| compound | system | method | remark | impurity segregation energy at its preferred segregation site, relative to its preferred site in bulk iridium (negative if bound) [eV] |
|---|---|---|---|---|
| Sc at the Σ5 (210)[001] symmetric tilt grain boundary in fcc Ir | 1.21 solute atoms per nm² | RPBE | the same calculation in r2SCAN missed its lab check | -0.80 |